Within r2SCAN, Mg2Cu9In (space group R-3m) (remark: metallic, and in good metals electrons carry most of the heat) is found to have a B/G of 3.67, a longitudinal sound velocity v_L of 4.60 km/s, a transverse sound velocity of 2.06 km/s, a Debye velocity of 2.32 km/s, a Debye temperature T_D of 288 K and a theoretical minimum κ_L of 0.84 W/(m·K).
Na3BS3 (space group C2/c) was studied in r2SCAN, where its B/G equals 1.44, its longitudinal sound velocity v_L equals 4.63 km/s, its transverse sound velocity equals 2.78 km/s, its Debye velocity equals 3.07 km/s, its Debye temperature T_D equals 334 K and its theoretical minimum κ_L equals 0.76 W/(m·K).
Co5In6 (space group Immm) was studied in r2SCAN (remark: metallic, and in good metals electrons carry most of the heat), where its B/G equals 1.67, its longitudinal sound velocity v_L equals 4.43 km/s, its transverse sound velocity equals 2.56 km/s, its Debye velocity equals 2.84 km/s, its Debye temperature T_D equals 333 K and its theoretical minimum κ_L equals 0.82 W/(m·K).
Within r2SCAN, YZrIr4 (space group F-43m) (remark: metallic, and in good metals electrons carry most of the heat) is found to have a B/G of 2.13, a longitudinal sound velocity v_L of 5.05 km/s, a transverse sound velocity of 2.71 km/s, a Debye velocity of 3.03 km/s, a Debye temperature T_D of 349 K and a theoretical minimum κ_L of 0.87 W/(m·K).
Within r2SCAN+U, bartelkeite (PbFeGe3O7(OH)2·H2O) is found to have a B/G of 2.22, a longitudinal sound velocity v_L of 5.56 km/s, a transverse sound velocity of 2.95 km/s, a Debye velocity of 3.30 km/s, a Debye temperature T_D of 447 K and a theoretical minimum κ_L of 1.3 W/(m·K).
Y3Ag2Zn9 (space group Immm) was studied in r2SCAN (remark: metallic, and in good metals electrons carry most of the heat), where its B/G equals 2.10, its longitudinal sound velocity v_L equals 4.47 km/s, its transverse sound velocity equals 2.41 km/s, its Debye velocity equals 2.69 km/s, its Debye temperature T_D equals 306 K and its theoretical minimum κ_L equals 0.76 W/(m·K).
CaAgGa2Al (space group I-4m2) was studied in r2SCAN (remark: metallic, and in good metals electrons carry most of the heat), where its B/G equals 2.00, its longitudinal sound velocity v_L equals 4.66 km/s, its transverse sound velocity equals 2.55 km/s, its Debye velocity equals 2.85 km/s, its Debye temperature T_D equals 313 K and its theoretical minimum κ_L equals 0.74 W/(m·K).
LaSnOSe2 (space group P4/nmm) was studied in r2SCAN+rVV10 (remark: metallic, and in good metals electrons carry most of the heat), where its B/G equals 2.15, its longitudinal sound velocity v_L equals 3.62 km/s, its transverse sound velocity equals 1.94 km/s, its Debye velocity equals 2.16 km/s, its Debye temperature T_D equals 225 K and its theoretical minimum κ_L equals 0.51 W/(m·K).
Within r2SCAN, K2Ti(IO3)6 (space group R-3) is found to have a B/G of 1.26, a longitudinal sound velocity v_L of 3.55 km/s, a transverse sound velocity of 2.20 km/s, a Debye velocity of 2.43 km/s, a Debye temperature T_D of 290 K and a theoretical minimum κ_L of 0.71 W/(m·K).
MgIn4SnS8 (space group R3m) was studied in r2SCAN (remark: metallic, and in good metals electrons carry most of the heat), where its B/G equals 3.54, its longitudinal sound velocity v_L equals 4.60 km/s, its transverse sound velocity equals 2.08 km/s, its Debye velocity equals 2.35 km/s, its Debye temperature T_D equals 243 K and its theoretical minimum κ_L equals 0.59 W/(m·K).
In2Sb (space group P-3m1) was studied in r2SCAN+rVV10 (remark: metallic, and in good metals electrons carry most of the heat), where its B/G equals 2.49, its longitudinal sound velocity v_L equals 3.07 km/s, its transverse sound velocity equals 1.57 km/s, its Debye velocity equals 1.76 km/s, its Debye temperature T_D equals 172 K and its theoretical minimum κ_L equals 0.37 W/(m·K).
Sr3MgIr2O9 (space group P-3m1) was studied in r2SCAN (remark: metallic, and in good metals electrons carry most of the heat), where its B/G equals 1.90, its longitudinal sound velocity v_L equals 6.08 km/s, its transverse sound velocity equals 3.38 km/s, its Debye velocity equals 3.77 km/s, its Debye temperature T_D equals 486 K and its theoretical minimum κ_L equals 1.3 W/(m·K).
Sr2Cu3Al6 (space group P-62m) was studied in r2SCAN (remark: metallic, and in good metals electrons carry most of the heat), where its B/G equals 1.73, its longitudinal sound velocity v_L equals 5.39 km/s, its transverse sound velocity equals 3.08 km/s, its Debye velocity equals 3.42 km/s, its Debye temperature T_D equals 376 K and its theoretical minimum κ_L equals 0.88 W/(m·K).
Within r2SCAN, YCu2InO4 (space group P-3m1) is found to have a B/G of 3.66, a longitudinal sound velocity v_L of 5.65 km/s, a transverse sound velocity of 2.53 km/s, a Debye velocity of 2.85 km/s, a Debye temperature T_D of 348 K and a theoretical minimum κ_L of 1.0 W/(m·K).
Within r2SCAN, EuMgGe (space group Pnma) (remark: metallic, and in good metals electrons carry most of the heat) is found to have a B/G of 1.37, a longitudinal sound velocity v_L of 4.09 km/s, a transverse sound velocity of 2.48 km/s, a Debye velocity of 2.75 km/s, a Debye temperature T_D of 282 K and a theoretical minimum κ_L of 0.60 W/(m·K).
Within r2SCAN, Y4PdAg2Al (space group R-3m) (remark: metallic, and in good metals electrons carry most of the heat) is found to have a B/G of 2.50, a longitudinal sound velocity v_L of 4.30 km/s, a transverse sound velocity of 2.20 km/s, a Debye velocity of 2.46 km/s, a Debye temperature T_D of 257 K and a theoretical minimum κ_L of 0.59 W/(m·K).
Within r2SCAN, Sc8As3PS3 (space group R-3m) (remark: metallic, and in good metals electrons carry most of the heat) is found to have a B/G of 1.47, a longitudinal sound velocity v_L of 6.51 km/s, a transverse sound velocity of 3.88 km/s, a Debye velocity of 4.30 km/s, a Debye temperature T_D of 472 K and a theoretical minimum κ_L of 1.1 W/(m·K).
Mg(HSeO3)2·4H2O (space group C2/c) was studied in r2SCAN+rVV10, where its B/G equals 3.05, its longitudinal sound velocity v_L equals 4.37 km/s, its transverse sound velocity equals 2.09 km/s, its Debye velocity equals 2.35 km/s, its Debye temperature T_D equals 322 K and its theoretical minimum κ_L equals 1.0 W/(m·K).
MnAgGa2 (space group P4/mmm) was studied in r2SCAN (remark: metallic, and in good metals electrons carry most of the heat), where its B/G equals 2.50, its longitudinal sound velocity v_L equals 4.07 km/s, its transverse sound velocity equals 2.08 km/s, its Debye velocity equals 2.33 km/s, its Debye temperature T_D equals 278 K and its theoretical minimum κ_L equals 0.74 W/(m·K).
Within r2SCAN, RuIr8 (space group I4/mmm) (remark: metallic, and in good metals electrons carry most of the heat) is found to have a B/G of 1.54, a longitudinal sound velocity v_L of 5.72 km/s, a transverse sound velocity of 3.38 km/s, a Debye velocity of 3.74 km/s, a Debye temperature T_D of 461 K and a theoretical minimum κ_L of 1.2 W/(m·K).
Within r2SCAN+rVV10, GaSnSe2 (space group I4/mcm) (remark: metallic, and in good metals electrons carry most of the heat) is found to have a B/G of 2.75, a longitudinal sound velocity v_L of 3.29 km/s, a transverse sound velocity of 1.63 km/s, a Debye velocity of 1.83 km/s, a Debye temperature T_D of 184 K and a theoretical minimum κ_L of 0.41 W/(m·K).
CaCr2Al20 (space group Fd-3m) was studied in r2SCAN (remark: metallic, and in good metals electrons carry most of the heat), where its B/G equals 1.61, its longitudinal sound velocity v_L equals 7.24 km/s, its transverse sound velocity equals 4.22 km/s, its Debye velocity equals 4.68 km/s, its Debye temperature T_D equals 551 K and its theoretical minimum κ_L equals 1.4 W/(m·K).
Within r2SCAN, Sr3Pd4Zn2 (space group C2/m) (remark: metallic, and in good metals electrons carry most of the heat) is found to have a B/G of 2.48, a longitudinal sound velocity v_L of 3.76 km/s, a transverse sound velocity of 1.93 km/s, a Debye velocity of 2.16 km/s, a Debye temperature T_D of 226 K and a theoretical minimum κ_L of 0.52 W/(m·K).
Within r2SCAN, MgPd3In2 (space group P-3m1) (remark: metallic, and in good metals electrons carry most of the heat) is found to have a B/G of 3.32, a longitudinal sound velocity v_L of 4.33 km/s, a transverse sound velocity of 2.01 km/s, a Debye velocity of 2.26 km/s, a Debye temperature T_D of 262 K and a theoretical minimum κ_L of 0.71 W/(m·K).